formula	space group	system	functional	remark	result	experiment
(11-20) InAlN2 surface	P3m1	6.6 Å thick layer	DFT (r2SCAN)	-	surface energy 1.5 J/m2	-
(100) CrCoCu surface	Imm2	5.0 Å thick layer	optB88-vdW	doubtful: it includes the strain energy of another functional's geometry	surface energy 2.8 J/m2	-
(11-20) CdZnSeTe surface	P3m1	8.7 Å thick layer	DFT (PBE)	-	ionization potential 5.5 eV	-
Ge3Si7	Imm2	-	PET-OMat-S (machine-learned potential)	-	formation energy 0.0 eV/atom	-
BiSbTe3	P2/m	-	PBE+D3(BJ)	doubtful: the gap is so narrow that the bands may be crossed or inverted	calculated band gap 0.1 eV	-
HfTiSSe3	P3m1	neutral S vacancy defect, cell size N_atoms = 24	vdW-DF-cx	-	density of states within about 0.4 eV of the Fermi level 0.396 states/eV per atom	-
lead(II) selenide	Cmcm	-	GLLB-SC	-	calculated band gap 1.6 eV	PbSe (NaCl type, Fm-3m): band gap = 0.26 eV (at L)
In4Sb3P	P-43m	-	DFT (PBE)	-	energy of mixing from InSb and InP in the F-43m structure 34.63 meV/atom	-
ZrTiGe2Si2	C2	(100) surface, 6.6 Å film	DFT (PBEsol)	-	mean distance to the nearest neighbour 2.599 Å; distance between the film's outermost nuclei 4.531 Å; shortest distance between two atoms 2.507 Å	-
SiGe	P1	Al-for-Si substitution (site 6 of 6), substitution level 1/24	DFT (r2SCAN)	-	lattice constant a 3.929 Å; lattice constant b 6.805 Å; lattice constant c 10.40 Å; mean distance from the doped site to its 4 nearest neighbours 2.435 Å; change in volume per atom 0.452 %	-
α-quartz germanium oxide	-	In-for-Ge substitution, substitution level 1/9	DFT (LDA)	-	net spin moment of the cell 1 μB; largest spin moment on one atom 0.258 μB	-
Hf2Zr2SiGe3O16	P-4m2	-	DFT (PBEsol)	-	volume 11 Å³/atom	-
AgCd	-	(11-20) slab, ~8 Å thick, outermost Ag replaced by Au	revPBE	-	density of states within about 0.2 eV of the Fermi level 0.409 states/eV per atom	-
tin(IV) selenide	-	nanosheet	rev-vdW-DF2	-	ionization potential 6.3 eV	-
MoWV2O8	P1	-	PET-OMat-S (machine-learned potential)	doubtful	shear modulus (Hill average) 86.46 GPa; Young's modulus (Hill average) 225.7 GPa; highest zone-centre vibration of the computed cell 823.9 cm⁻¹; Poisson's ratio (Hill average) 0.305; longitudinal speed of sound in a polycrystal 7.086 km/s; transverse speed of sound in a polycrystal 3.754 km/s	-
γ-trisilicon tetranitride	-	neutral native N interstitial, cell size N_atoms = 28	r²SCAN+D3(BJ)	doubtful: the moment doesn't fit the electron count, so bands are partly filled on this k-mesh	net spin moment of the cell 0.500 μB; largest spin moment on one atom 0.171 μB	-